Computed values

| Formula | Symmetry | Theory | Result |
|---|---|---|---|
| CaLaFe2Ge4 | P1 | r²SCAN | computed E_g 0.00 eV |
| Ca2Pd2AgAu5 | P4/mbm | r²SCAN | imaginary dielectric function ε_2 (interband only) at 3 eV 9.8; imaginary dielectric function ε_2 (interband only) at 5 eV 4.4 |
| CsCeNiS3 | Cmcm | r2SCAN+rVV10 | 5p-projected electron count per Cs site in the occupied bands 6.0; VBM-referenced center of mass of the occupied Cs 5p partial DOS -8.44 eV; 5d-projected electron count per Ce site in the occupied bands 2.2; 4f-projected electron count per Ce site in the occupied bands 1.1; VBM-referenced center of mass of the occupied Ce 4f partial DOS -1.06 eV; 3d-projected electron count per Ni site in the occupied bands 8.6 |
| Ti4ZnAlN2 | P-6m2 | r²SCAN | reflectivity (450 nm) 51 %; reflectivity (550 nm) 48 %; reflectivity (633 nm) 49 %; reflectivity (650 nm) 48 % |
| Ca2RhGa | R3m | r2SCAN+rVV10 | g(E_F) 0.65 per eV per atom |
| PdLuNaO₃ | C2/m | r²SCAN | conduction-band density-of-states effective mass 2.9 mₑ; effective DOS N_c (T = 300 K) 1.2e+20 cm⁻³; spacing of the two lowest CBs 0.17 eV; effective mass (holes) 1.2 mₑ; hole density-of-states effective mass 6.1 mₑ; valence-band effective DOS at 300 K 3.8e+20 cm⁻³ |
| CaAu3Ga | Pa-3 | r²SCAN | Ga NQCC (absolute value) 26.3 MHz; highest nuclear quadrupole resonance frequency of gallium 13.1 MHz |
| GaY₃Te₂ | Immm | r2SCAN+rVV10 | computed E_g 0.00 eV |